We ran r²SCAN+rVV10 on Ca single atom on a free-standing 1H-MoS2 monolayer with a single O-for-S substitution in the top S layer (at the transition state for crossing the sheet) and found that its shortest Ca-S distance is 2.46 Å and its deformation energy of the sheet is 7.46 eV.